Calculated properties

formula	system	method	remark	result
Pt(111) clean surface	reaction W(CO)6 → W(CO)5* + CO* (dissociative adsorption), 1.07 nm² cell	transition-state theory on rev-vdW-DF2//r2SCAN+rVV10	r2SCAN+rVV10 missed its lab check on barriers; its electronic state is in doubt	log10 of the rate constant of crossing the barrier in s⁻¹ (from the adsorbed state, 100 °C) 11.3; log10 of the rate constant of crossing the barrier in s⁻¹ (from the adsorbed state, 200 °C) 11.6; log10 of the rate constant of crossing the barrier in s⁻¹ (from the adsorbed state, 300 °C) 11.8; log10 of the rate constant of crossing the barrier in s⁻¹ (from the adsorbed state, 400 °C) 12.0
(001)-(2×1) surface of Ge, clean away from the reaction site	reaction Si2H5* → SiH(SiH3)* + H* (decomposition of an adsorbed fragment; the group's H moves to a surface Ge atom that is bonded to its site, and its Si atom bonds to a surface Ge atom that is bonded to its site) at neighbouring atoms of two dimers in one row (Ge-Si2H5 and Ge-H), 2.56 nm² cell	transition-state theory on RPBE//r2SCAN+rVV10	r2SCAN+rVV10 missed its lab check on barriers; a state with two lone dangling bonds may have a lower, spin-polarized form; this method's largest rise lies between other states	log10 of the rate constant of crossing the barrier in s⁻¹ (from the start of the path, 300 °C) 7.9; log10 of the rate constant of crossing the barrier in s⁻¹ (from the start of the path, 400 °C) 8.7; log10 of the rate constant of crossing the barrier in s⁻¹ (from the start of the path, 500 °C) 9.3
bixbyite-structure In2O3(111) fluorinated to 3.4 F per nm²	ligand transfer F* + BCl3 → Cl* + BFCl2, which hands Cl to a top In atom (originally bonded to 3 O and 3 F), 1.78 nm² cell	transition-state theory on RPBE//r2SCAN+rVV10	r2SCAN+rVV10 missed its lab check on barriers; a higher saddle may lie on the way; a lower path may exist; the barrier may be largely the molecule's release from another site; the reagent may bind far more strongly at the surface's O	log10 of the rate constant of crossing the barrier in s⁻¹ (from the adsorbed state, 150 °C) -3.6; log10 of the rate constant of crossing the barrier in s⁻¹ (from the adsorbed state, 250 °C) -0.3; log10 of the rate constant of crossing the barrier in s⁻¹ (from the adsorbed state, 350 °C) 1.9
Si(100)-(2×1):H (one H per dimer atom)	reaction Si-H* + BCl3 → Si-Cl* + BHCl2 (ligand's swap with surface hydrogen), 1.18 nm² cell	transition-state theory on HSE06-D3(BJ)//r2SCAN+rVV10	not checked against measurements	log10 of the rate constant of crossing the barrier in s⁻¹ (from the adsorbed state, 300 °C) 6.4; log10 of the rate constant of crossing the barrier in s⁻¹ (from the adsorbed state, 400 °C) 7.2
AlN(10-10) with Al-NH2 and N-H surface groups, one on each top Al and N atom	reaction N-H* + AlHMe2 → N-AlMe2* + H2 (first ligand exchange), 0.93 nm² cell	transition-state theory on rev-vdW-DF2//r2SCAN+rVV10	r2SCAN+rVV10 missed its lab check on barriers	log10 of the rate constant of crossing the barrier in s⁻¹ (from the adsorbed state, 100 °C) 3.6; log10 of the rate constant of crossing the barrier in s⁻¹ (from the adsorbed state, 200 °C) 5.6; log10 of the rate constant of crossing the barrier in s⁻¹ (from the adsorbed state, 300 °C) 6.9; log10 of the rate constant of crossing the barrier in s⁻¹ (from the adsorbed state, 400 °C) 7.8
TiO2(101) (anatase), bare	reaction SiCl4 → SiCl3* + Cl* (dissociative adsorption), 1.16 nm² cell	transition-state theory on r2SCAN+rVV10	this method missed its lab check on barriers; a barrierless path may exist	log10 of the rate constant of crossing the barrier in s⁻¹ (from the adsorbed state, 400 °C) 10.0
otherwise clean Si0.5Ge0.5(001)-2×1, strained to the lattice of Si (−2.0%)	reaction SiH2CH3* → SiH2* + CH3* (decomposition of an adsorbed fragment; the group's CH3 moves to a surface Si atom that is two bonds from its site, and its Si atom bonds to a surface Ge atom that is two bonds from its site) at the two atoms of one dimer (Si-SiH2CH3 and Si-H), 2.36 nm² cell	transition-state theory on RPBE//r2SCAN+rVV10	r2SCAN+rVV10 missed its lab check on barriers; a lower path may exist; a state with two lone dangling bonds may have a lower, spin-polarized form; may be too high, as neighbouring dimers tilt alike at a saddle; one random arrangement of the alloy; the reference surface relaxed to a lower form	log10 of the rate constant of crossing the barrier in s⁻¹ (400 °C) 2.2; log10 of the rate constant of crossing the barrier in s⁻¹ (600 °C) 4.5; log10 of the rate constant of crossing the barrier in s⁻¹ (800 °C) 5.9; log10 of the rate constant of crossing the barrier in s⁻¹ (1000 °C) 6.9
amorphous Si2N2O surface with 1.7 NH2/nm², 3.4 OH/nm² and 3.4 NH/nm²	etch step (*NH)(*O)SiF2 + HF(g) + H2O(g) → (*O)SiF3···*NH2 + H2O(g) (HF adding across the Si-N back bond, with H2O as the proton's relay; once the site has reacted with 1 HF), at the Si that starts bonded to F at 1.58, F at 1.60, O at 1.62 and N at 1.68 Å, 1.18 nm² cell	transition-state theory on rev-vdW-DF2//r2SCAN+rVV10	r2SCAN+rVV10 missed its lab check on barriers; a higher saddle may lie on the way; a lower path may exist; its edge-sharing tetrahedra may be unusually reactive; one patch of a glass that a learned potential made; one site of one small amorphous model; the surface is metastable, as it has a lower form	log10 of the rate constant of crossing the barrier in s⁻¹ (from the adsorbed state, 25 °C) -17.0; log10 of the rate constant of crossing the barrier in s⁻¹ (from the adsorbed state, 250 °C) -4.9; log10 of the rate constant of crossing the barrier in s⁻¹ (from the adsorbed state, 600 °C) 1.5
pristine IrO2(110) surface	etch step *OH + *OH → *O + H2O(g) (H2O forming from OH and a neighbouring OH; once the site has reacted with 2 HCl), 1.20 nm² cell	transition-state theory on RPBE//r2SCAN+rVV10	not checked against measurements; the initial surface may have a lower form; the products lie above the transition state	log10 of the rate constant of crossing the barrier in s⁻¹ (25 °C) -23.2; log10 of the rate constant of crossing the barrier in s⁻¹ (250 °C) -7.2; log10 of the rate constant of crossing the barrier in s⁻¹ (600 °C) 1.4
otherwise clean InP(111)A-2×2	reaction AsH2C(CH3)3(g) + CH3* → AsHC(CH3)3* + CH4(g) (exchange with a surface group; the molecule's H atom bonds to the surface group's C atom, and the rest of the molecule stays on the surface) at a surface In atom, a neighbouring P bears H, 1.80 nm² cell	transition-state theory on HSE06-D3(BJ)//r2SCAN+rVV10	not checked against measurements	log10 of the rate constant of crossing the barrier in s⁻¹ (from the adsorbed state, 400 °C) 5.5; log10 of the rate constant of crossing the barrier in s⁻¹ (from the adsorbed state, 550 °C) 6.7; log10 of the rate constant of crossing the barrier in s⁻¹ (from the adsorbed state, 700 °C) 7.6
(101) surface of α-cristobalite SiO2 with 4.9 Q³ silanols per nm²	reaction O-SiH(NMe2)2* + tBuOH → O-SiH(NMe2)(OtBu)* + HNMe2 (co-reactant's ligand exchange; following O-H* + SiH(NMe2)3 → O-SiH(NMe2)2* + HNMe2; the grafted Si is bonded to one O of the surface), 1.63 nm² cell	transition-state theory on HSE06-D3(BJ)//r2SCAN+rVV10	r2SCAN+rVV10 missed its lab check on barriers; a higher saddle may lie on the way	log10 of the rate constant of crossing the barrier in s⁻¹ (from the adsorbed state, 100 °C) -7.0; log10 of the rate constant of crossing the barrier in s⁻¹ (from the adsorbed state, 200 °C) -3.1; log10 of the rate constant of crossing the barrier in s⁻¹ (from the adsorbed state, 300 °C) -0.5; log10 of the rate constant of crossing the barrier in s⁻¹ (from the adsorbed state, 400 °C) 1.3
hydroxylated HfO2 (monoclinic) (-111), 2.3 terminal + 2.3 bridging OH/nm^2	reaction O-H* + CoCp(CO)2 → O-Co(CO)2* + CpH (first ligand exchange), 1.31 nm² cell	transition-state theory on r2SCAN+rVV10	this method missed its lab check on barriers; a spin crossing wasn't calculated; its electronic state is in doubt; the barrier may be largely the molecule's release from another site; the products lie above the transition state	log10 of the rate constant of crossing the barrier in s⁻¹ (from the adsorbed state, 100 °C) -5.0; log10 of the rate constant of crossing the barrier in s⁻¹ (from the adsorbed state, 200 °C) -1.1; log10 of the rate constant of crossing the barrier in s⁻¹ (from the adsorbed state, 300 °C) 1.5; log10 of the rate constant of crossing the barrier in s⁻¹ (from the adsorbed state, 400 °C) 3.3